Calculations on C$_{13}$H$_{32}$Br$_{2}$N$_{2}$O$_{2}$ (P1, triclinic) with r2SCAN+rVV10 yield a calculated least direct gap of 5.34 eV. Calculations on InBr2Cl (Cm) with HSE06 yield a calculated least direct gap of 3.90 eV, a calculated band gap with spin-orbit coupling of 3.75 eV and a calculated least direct gap with spin-orbit coupling of 3.75 eV.